Crystal  Symmetry  Theory  Heat of formation [eV per atom]
NbRuRhAl  No. 99  PBEsol  -0.62